DFT results

Compound	Space group	System	Theory	Remark	Result	observed
ZrSnMoO6	Cm	-	rMS-RPBEl	-	density of states within about 0.2 eV of the Fermi energy 0.143 states/eV per atom; DOS spin polarization near EF 98.13 %; highest spin moment of any atom 1.731 Bohr magnetons	-
NbMo2Se4Te2	P3m1	-	rev-vdW-DF2	-	volume 23.1 A^3/atom	-
Mo4C3	R-3m	-	r2SCAN+SOC	-	volume 11.4 A^3/atom	-
CaAg2	Imma	biaxial ε∥ = +2%, (001) plane	mBEEF	doubtful: the k-mesh, or the interpolation on it, may be too coarse	density of states within about 0.2 eV of the Fermi energy 0.380 states/eV per atom	-
Bi3SbO2S4	Cm	pressurized to 4.5 GPa	DFT (r2SCAN)	-	cell parameter a 10.67 angstrom; length of lattice vector b 3.854 angstrom; c-axis lattice parameter 10.61 angstrom; density ρ 7.267 g/cm³; average nearest-neighbour interatomic distance 2.404 angstrom; shortest center-to-vertex distance in the O coordination polyhedron 2.189 angstrom	-
CdTlSbS	R3m	-	DFT (r2SCAN)	-	volume 31.3 A^3/atom	-
chalcopyrite copper aluminum diselenide	-	-	AM05	-	calculated band gap Eg 1.15 eV	band gap 2.65 eV (chalcopyrite, 110 K)
SnHg5SeTe5	Pm	-	PET-OMat-S (machine-learned potential)	-	lowest optical-branch frequency at the BZ center (negative for an imaginary mode) -59.66 cm⁻¹	-
Cs4PtO4	C2/m	-	DFT-PBEsol	-	formation energy -1.15 eV per atom	-
ordered ZnS0.5Se0.5	I-42d	-	DD-r2SCANH	-	calculated smallest valence-to-conduction band gap at the same k-point 3.247 eV	-
Zr2OsCo	R-3m	+1.5% biaxial strain in the (110) plane	SevenNet-0 (machine-learned potential)	not the ground state	elastic strain energy 3.366 meV atom⁻¹; mean in-plane stress (negative in compression) 2.055 GPa	-
HfSnTe4	P-3m1	at 4 GPa	rev-vdW-DF2	-	volume 28.1 A^3/atom	-
MoPt3	Pm-3m	-1.5% biaxial strain in the (001) plane	DFT-PBEsol	-	density ρ 18.99 g/cm³; average nearest-neighbour interatomic distance 2.732 angstrom; shortest center-to-vertex distance in the Pt coordination polyhedron 2.732 angstrom; longest Pt bond length in the first coordination shell 2.777 angstrom; εzz (z normal to the (001) plane) 1.752 %	-
Fe6CdSi	R-3m	magnetic ordering: ferromagnetic	rVV10	-	magnetization M 1.47 μB/atom	-
SrAl2ZrO6	R32	at the lattice parameters of BaAl2ZrO6	DFT (r2SCAN)	-	average nearest-neighbour interatomic distance 1.991 angstrom; mean bond length between the Sr site and its 12 nearest neighbours 2.708 angstrom	-
LaCuAl	P-6m2	-	SevenNet-0 (machine-learned potential)	-	elastic stiffness constant C44 17.34 GPa; Poisson's ratio from the Hill-averaged bulk and shear moduli 0.394; polycrystalline longitudinal sound velocity 3.537 km/s; transverse elastic wave velocity in the polycrystal 1.478 km/s; elastic Debye temperature θD 176.3 K	-
ordered AuI2Br0.5Cl0.5	Pm	-	DSH	-	calculated band gap Eg 1.89 eV	-
PbTaNO2	Imma	on the lattice of BaTaNO2	hybrid DFT (HSE06)	-	calculated smallest valence-to-conduction band gap at the same k-point 1.772 eV; hole effective mass (harmonic mean over directions) 0.374 m₀	-
ordered Sn2CTe0.5Se0.5	P-6m2	-	r2SCAN+SOC	-	volume 20.3 A^3/atom	-
Sr6FeCoC8	P-1	at the lattice parameters of Ba6FeCoC8	BEEF-vdW	-	density of states within about 0.4 eV of the Fermi energy 0.426 states/eV per atom; DOS spin polarization near EF -25.83 %; highest spin moment of any atom 1.304 Bohr magnetons	-
CdAlAsTe	R3m	-	DFT (r2SCAN)	-	CBM effective mass 0.10 m₀	-
VHf2Se6	P-31m	-	rVV10	without LO-TO splitting	ω_max(Γ) 229 cm⁻¹	-
Ag6AsPO8	R3	-1.5% biaxial strain in the (10-10) plane	CHGNet 0.3.0 (machine-learned potential)	-	elastic strain energy 0.522 meV atom⁻¹; mean in-plane stress (negative in compression) -0.369 GPa	-
In2Al6As6BiSb	Cm	+1.5% [100]/[010] shear strain	MACE-MPA-0+D3(BJ) (machine-learned potential)	-	elastic strain energy 0.390 meV atom⁻¹; tangential stress 0.323 GPa	-